DFT results

Within DFT (r2SCAN), tetragonal P42/nmc ZrO$_{2}$ with Ge and Ti substituting 3.12% and 3.12% of the cations, respectively (stress-free, Zr$_{30}$GeTiO$_{64}$ SQS supercell, one configuration) (remark: the same calculation in r2SCAN+rVV10 missed its lab check) is found to have a relative energy with respect to the ferroelectric Pca2_1 phase of -0.1 meV per formula unit.

solid Tl(C12H28NP2S2) (C12H28NP2S2 has SMILES CC(C)P(=S)(N=P([S-])(C(C)C)C(C)C)C(C)C) (molecular solid, P$\bar{1}$, 2 f.u. per primitive cell) was studied in r²SCAN+rVV10//rev-vdW-DF2 (remark: the same calculation in rev-vdW-DF2 missed its lab check on differences between like compounds), where its electronic energy change on sublimation (no vibrational terms) equals 156.3 kJ/mol and its molar enthalpy of sublimation at T = 298 K equals 152.9 kJ/mol.